| Formula | Symmetry | Case | Theory | Remark | Result |
|---|---|---|---|---|---|
| amorphous mixed oxide of indium, gallium and zinc in the atomic proportions 4:1:1 | - | In atom (neighbours O at 2.12, 2.15, 2.18, 2.21 and 2.22 Å; H at 1.80 Å; nearest metal In at 3.00 Å; 1.8 Å from the defect) at an O vacancy with one H 4.0 Å away (charge -1; as H on metal; the missing O was bonded to 4 In; the metals nearest to the vacant site are In at 1.7 Å, In at 1.9 Å, In at 2.0 Å, Zn at 3.7 Å and Ga at 3.8 Å) | LAK on r2SCAN geometries | such values missed their lab check, which had only other elements; a learned potential made the glass; metals trap two of the electrons, and in HSE06 such forms are almost never as stable as charge +1 | quadrupole coupling C_Q of ¹¹⁵In -161 MHz; field-gradient asymmetry η 0.22 |
| amorphous SiO2 terminated with free OH groups at 1.4 per nm² | - | etch step (*O)2SiF2 + HF(g) → (*O)SiF3 + *OH (HF breaking the Si-O back bond; once the site has reacted with 1 HF), central Si with r(Si–F) = 1.58, 1.58 Å and r(Si–O) = 1.59, 1.61 Å before reaction, scissile bond 1.59 Å, A_cell = 1.45 nm² | r2SCAN+rVV10 | one patch of a glass that a learned potential made; one site of one small amorphous model; the surface is metastable, as it has a lower form | zero-point correction to the activation barrier (from the adsorbed state) -0.08 eV; zero-point correction to the transition-state energy (relative to the separated reactants) 0.00 eV; zero-point correction to the adsorption energy before reaction 0.08 eV |
| reaction MoCp2Cl2* → MoCp2Cl* + Cl* on Mo(110) precovered with 11.4 H per nm² | - | 1.75 nm² of surface per periodic cell | rev-vdW-DF2 | this method missed its lab check on clean surfaces' barriers; an adsorbed state may be short-lived | activation barrier from the adsorbed reactant 0.03 eV |
| MoO2Cl2 on clean sphalerite-structure ZnS(110) | - | non-dissociative adsorption, θ = 0.82 nm⁻² | r2SCAN+rVV10 | this method missed its lab check | adsorption energy (negative if bound) -1.20 eV |
| amorphous indium gallium oxide with an atomic In:Ga ratio of 1:5 | - | O atom (bonded to 1 In and 2 Ga; 4.00 Å from the defect) at an O vacancy holding one H (charge +1; as H on metal; the missing O was bonded to 3 Ga; nearest metals Ga at 2.0 Å, Ga at 2.1 Å, Ga at 2.2 Å, In at 3.5 Å and In at 3.7 Å) | r²SCAN | not checked against measurements; a learned potential made the glass; without the cell's charged background, about 0.2 eV higher per unit of positive charge; with the core hole its sign may differ | initial-state O 1s binding-energy shift (relative to its element's mean in the defect-free film) -0.28 eV; initial-state O 1s binding-energy shift (relative to the same atom without the defect) -0.07 eV |
| Ge(100)-p(2×2) (clean, buckled dimers) | - | F atom (in F4W; bonded to W; F-W 1.84 Å; one of 2 alike) of the adsorbed product of the step WF5* → WF4* + F* (earlier: WF6 dissociates at its bond to F), areal coverage of 0.78 per square nanometer | r2SCAN ΔSCF on r2SCAN+rVV10 geometries | its lab check passed, but had no case like this; the product may have lower forms; less sure, as electrons probably drifted into a level that the hole pulls down | core-level F 1s binding energy (from the vacuum level of the adsorbate-free surface, calibrated to one measured line) 689.51 eV |
| Si-N bond scission by aqueous HF in SiF3-NHSiF3 (a model cluster for Si3N4) | - | microsolvated by 3 extra waters, 1 mol/L etchant, associative route | ωB97M-V/SMD//B3LYP-D4 | this method missed its lab check; the change with temperature is unreliable; ωB97M-V's Si-N barriers are far below those from measured etch rates | Gibbs energy barrier at 80 °C (largest rise from the reactants or any minimum reached first) 33.8 kJ/mol; log10 of the Eyring rate per bond in s⁻¹ (80 °C, 1 mol/L of etchant) 7.9 |
| aqueous cleavage of the Ti-N bond of Ti(OH)3-NHTi(OH)3 (a cluster model of the oxidised surface of a nitride of Ti) by acetic acid | - | explicit solvation by 3 further H2O, 1 mol dm⁻³ etchant, mechanism in which the metal first coordinates the new ligand | B3LYP-D4/C-PCM | this method missed its lab check; the metal has fewer neighbors than in many solids, so may react far more easily than its film; the metal may hold too few waters; ωB97M-V's barriers on metals are below measured ones; forms with a further bridge, which can be much lower, were left out | Gibbs energy rise at 25 °C (between the two points that set ωB97M-V's barrier) 6.6 kJ/mol |
| gas-phase dissociative electron attachment e⁻ + AcOtBu → OtBu + CH3CO⁻ | - | parent molecule: tert-butyl acetate | CCSD(T)//ωB97X-D3(BJ) | not checked against measurements | thermochemical threshold energy at 0 K 3.81 eV |
| HfO2 | Pca21 | F on O's site next to N on O's site, charge +1, spin 1/2, on the O site with 3 Hf at a mean 2.10 Å and the O site with 3 Hf at a mean 2.10 Å, about C1 symmetry, nucleus: O with 4 Hf at 2.12 to 2.24 Å, 2.79 Å from the atom with the most spin | HSE | the electron may be partly the host's own | isotropic ¹⁷O hyperfine coupling a -9.64 MHz; axial ¹⁷O hyperfine coupling b (A∥ = a + 2b) -4.02 MHz; quadrupole coupling eQVzz/h of ¹⁷O -1.54 MHz; field-gradient asymmetry η 0.36; net spin on the atom (in its Voronoi cell) 0.024 electrons; net s spin on the atom (in its PAW sphere) 0.001 electrons |
| Pt diffusion in fcc Rh (bulk) | - | - | r²SCAN | this method missed its lab check | migration barrier of the pair of substitutional Pt and a vacancy on Rh sites 1.91 eV |
| ZrN | #225 | equitriaxial tensile stress state | r²SCAN | past the first instability in r2SCAN | volume change (at 20% mean linear strain) 72.8 % |
| CaO(100) at zero adsorbate coverage | - | reaction Ca* + 2 HCl(g) + 2 CO(g) → Ca vacancy holding 2 H + CaCl2(CO)2(g) at a top Ca atom (originally bonded to 5 O), simulation cell with a 1.37 nm² cross-section parallel to the surface | rev-vdW-DF2//r2SCAN+rVV10 | not checked against measurements | overall reaction energy per atom removed -0.57 eV |
| single Ru adatom on bare rutile TiO2(110) | - | - | GGA-PBEsol | the same calculation in r2SCAN+rVV10 missed its lab check on metal adatoms; the adatom is metastable, as it's lower once it enters or rearranges the surface; depends on the slab's thickness | adsorption energy from the free atom (negative if bound) -3.524 eV |
| bare (110)-oriented RuAl surface | - | ordered monolayer of the carboxylic acid C12H25NO2 (R-COOH → RCOO* + ½ H2, R = 11-aminoundecyl), 5.32 molecules per square nanometre, with 2 in the computational cell | r2SCAN+rVV10 on rev-vdW-DF2 geometries | this kind of calculation missed its lab check; r2SCAN+rVV10's magnetism here may be an artefact; such changes were mostly too negative | change in work function on coating -1.99 eV |
| a regular Ga-O bond near the interface of Al2O3 on In0.5Ga0.5As(110) | - | 0.0 Å into the amorphous Al2O3 from interface 1, the upper (110) face of In0.5Ga0.5As against Al2O3, total charge 0, reaction: Ga-O + H2 → Ga-H + H-O | r²SCAN | one path at one site in one model; not checked against measurements | energy of the initial state relative to the neutral site alone and H2 in the gas 0.30 eV; energy of the transition state relative to the neutral site alone and H2 in the gas 0.91 eV; energy of the final state relative to the neutral site alone and H2 in the gas 0.64 eV |
| 4H-SiC | - | Ir_i defect, 4H polytype, charge 0, spin 1/2, about C1 symmetry, nucleus: Ir with 3 C at 1.93 to 2.15 Å and 5 Si at 2.14 to 2.60 Å, part of the defect, 1.93 Å from the atom with the most spin | DD-PBE0 on HSE06 geometries | transition-metal guests' couplings missed their lab check; the orbital term is left out, and may be large; the isotropic part lacks core polarization | axial ¹⁹³Ir hyperfine coupling b (A∥ = a + 2b) -10.5 MHz |
| short-circuited Ru(0001)/ZrO2(111)/Ru(0001) capacitor with a polar Pca2_1 film | - | 6 cation planes thick, hcp Ru strained to fit the film, abrupt single-domain model, polarization counted from cubic fluorite, with 1 O removed for each outermost cation at its top interface, at the bottom electrode | PBEsol with a finer k-mesh on r2SCAN+rVV10 geometries | the same calculation in r2SCAN+rVV10 missed its lab check; includes any change in the interface's bonding | change in the electron barrier on polarization switching (pointing away from the electrode minus toward it) -0.25 eV |
| single Mn atom adsorbed at a close-packed step of Au(100) | - | - | transition-state theory on r2SCAN+rVV10 | this method missed its lab check on barriers; the prefactor is assumed, and may be tenfold off | rate per path of descending the step by exchange (25 °C) 1.3e+08 s⁻¹; rate per path of descending the step by exchange (100 °C) 1.1e+09 s⁻¹; rate per path of descending the step by exchange (250 °C) 1.2e+10 s⁻¹; rate per path of descending the step by exchange (400 °C) 4.3e+10 s⁻¹ |
| amorphous Ga2O3 | - | Ga atom (neighbours O at 1.85, 1.89, 1.90, 1.91 and 2.12 Å; nearest metal Ga at 2.85 Å; 4.37 Å from the defect) at an O vacancy holding one H (charge 0; as H on metal; the missing O was bonded to 3 Ga; nearest metals Ga at 1.5 Å, Ga at 1.7 Å, Ga at 2.7 Å, Ga at 2.8 Å and Ga at 3.4 Å) | HSE06 on r2SCAN geometries | not checked against measurements; a learned potential made the glass; this method's Ga and In couplings were 30 to 70% too small in two measured radicals; the isotropic part lacks core polarization; this form is never the stable one in HSE06 | isotropic ⁶⁹Ga hyperfine coupling 57.5 MHz; principal ⁶⁹Ga hyperfine value (smallest in size) 55.0 MHz; principal ⁶⁹Ga hyperfine value (middle in size) 55.1 MHz; principal ⁶⁹Ga hyperfine value (largest in size) 62.4 MHz |
| GaAs | - | Mn_i defect, in the lowest-lying minimum on its diffusion path | GGA-PBEsol | a rival form or path lies close; the same calculation in r2SCAN missed its lab check | lowest principal value of the elastic dipole (positive if it expands the crystal) (charge +1, Fermi level at the valence band top) 4.1 eV; middle principal value of the elastic dipole (positive if it expands the crystal) (charge +1, Fermi level at the valence band top) 5.9 eV; highest principal value of the elastic dipole (positive if it expands the crystal) (charge +1, Fermi level at the valence band top) 7.9 eV |
| MgO | - | Ti_Mg–V_Mg complex, lowest-energy structure taken separately for each charge | HSE | the supercell may bias an open shell's anisotropy; not checked against measurements | transition level above the valence band top at a hydrostatic volume change of -1.5% (0/-1) 3.998 eV; transition level above the valence band top at a hydrostatic volume change of +1.5% (0/-1) 3.929 eV; transition level above the valence band top at -2% biaxial strain in the (001) plane in the most favourable orientation (0/-1) 3.991 eV; transition level above the valence band top at +2% biaxial strain in the (001) plane in the most favourable orientation (0/-1) 3.861 eV; transition level above the valence band top at -1% strain under uniaxial stress along [110] in the most favourable orientation (0/-1) 3.951 eV; transition level above the valence band top at +1% strain under uniaxial stress along [110] in the most favourable orientation (0/-1) 3.898 eV |
| GaN | - | As_N–As_N complex, total magnetic moment 0 μB for q = +2 and 1 μB for q = +1 | DD-r2SCAN | such values missed their lab check | emission width at 0 K (electron capture at charge +2) 0.43 eV |
| reaction Co(acac)3* → Co(CH3C(O)CHC(CH2)O)(acac)2* + H* on Co/Si-terminated CoSi(100) precovered with 2.6 CH3 per nm² | - | 1.56 nm² cell, acac: acetylacetonate | harmonic transition-state theory on rev-vdW-DF2 | this method missed its lab check on clean surfaces' barriers; any barrier to entering the layer is left out; may be too fast, as any rise to the separated fragments isn't counted | log10 of the reaction probability per collision from the gas (300 °C, if the layer doesn't block it) 0.0 |
| HfO2 on Si(110) with an interfacial SiO2 layer | - | O atom (bonded to 4 Hf at 2.11 to 2.31 Å; 0.2 Å from the defect's centre; 2.9 Å into the amorphous HfO2 from the SiO2/HfO2 interface nearest the channel's upper face) at an O vacancy (charge +2; 2.9 Å into the amorphous HfO2 from the SiO2/HfO2 interface nearest the channel's upper face) in a stack | HSE06 ΔSCF | atoms' shifts narrowly missed their lab check; one small model of the interface; atoms move off their sites; the defect has rebonded away from its first site; includes this model's interface dipole | core-level O 1s binding-energy shift (relative to the mean line inside the amorphous SiO2 on the channel's upper face without the defect) -0.49 eV |
| gaseous Se(OEt) | - | name: ethoxoselenium | binary-encounter-Bethe (BEB) theory on Hartree-Fock orbitals with an ωB97M-V threshold | this method missed its lab check | peak total electron-impact ionization cross section 10.5 Å² |
| H–Si(100)(2×1) with one Si–H bond per dimer atom | - | band of the umbrella of CH3 bonded to C (mixed with the wag of CH2 bonded to C and N; 7 modes per cell) at the reacting site after the step Si-H* + Hf(NEt2)4 → Si-Hf(NEt2)3* + HNEt2, cell covering 1.2 square nanometres | rev-vdW-DF2 | not checked against measurements; the product may have lower forms | infrared intensity (per cell, field normal to the surface) 10 km/mol |
| cubic Sc2O3 | #206 | F_O–Zr_Sc complex, Sc site (6 × O, 2.08–2.16 Å), q = 0 | r²SCAN | such values missed their lab check, which had only other elements | initial-state Sc 2p binding-energy shift from the perfect crystal (mean over 2 atoms 2.7 Å from the defect's centre) 0.34 eV; initial-state Sc 2p binding-energy shift from the perfect crystal (one atom 3.1 Å from the defect's centre) 0.21 eV; initial-state Sc 2p binding-energy shift from the perfect crystal (one atom 4.2 Å from the defect's centre) -0.44 eV; initial-state Sc 2p binding-energy shift from the perfect crystal (one atom 4.4 Å from the defect's centre) -0.28 eV; initial-state Sc 2p binding-energy shift from the perfect crystal (one atom 4.5 Å from the defect's centre) -0.57 eV |
| substitutional N on the O site in amorphous Ga-Zn-O (Ga:Zn = 2:1) | - | - | r²SCAN | a learned potential made the glass; not checked against measurements, and a related check on crystals missed | standard deviation over sites of the transition level (+1/-1) 0.22 eV; standard deviation over sites of the transition level above valence band (+1/-1) 0.30 eV |
| individual silver atom adsorbed on the (110) surface of tantalum under an equibiaxial compressive strain of 3% | - | - | transition-state theory on PBEsol with r2SCAN+rVV10's prefactor | not checked against measurements | rate per path of hopping in the easiest direction (25 °C) 2.7e+07 s⁻¹; rate per path of hopping in the easiest direction (100 °C) 2.2e+08 s⁻¹; rate per path of hopping in the easiest direction (250 °C) 2.6e+09 s⁻¹; rate per path of hopping in the easiest direction (400 °C) 9.9e+09 s⁻¹ |
| amorphous indium gallium oxide with an atomic In:Ga ratio of 3:1 | - | O atom (bonded to 3 In and 1 Ga; 3.00 Å from the defect) at an O vacancy holding two H (charge +2; as one H on metal and a hydroxyl; the missing O was bonded to 2 In and 2 Ga; nearest metals Ga at 1.8 Å, In at 2.4 Å, Ga at 2.4 Å, In at 2.4 Å and Ga at 3.4 Å) | HSE06 on r2SCAN geometries | such values missed their lab check; a learned potential made the glass | quadrupole coupling C_Q of ¹⁷O -3.51 MHz |
| reaction of adsorbed NH3 with adsorbed oxygen to form adsorbed NH2 and adsorbed OH on Al/Cu-terminated θ-CuAl2(101) | - | - | harmonic transition-state theory on r2SCAN+rVV10//rev-vdW-DF2 | the same calculation in rev-vdW-DF2 missed its lab check on barriers; the surface itself rearranges | log10 of the forward rate constant in s⁻¹ (200 °C, per site at unit coverages) 5.6; log10 of the forward rate constant in s⁻¹ (300 °C, per site at unit coverages) 6.7; log10 of the forward rate constant in s⁻¹ (400 °C, per site at unit coverages) 7.5; log10 of the backward rate constant in s⁻¹ (300 °C, per site at unit coverages) 8.6 |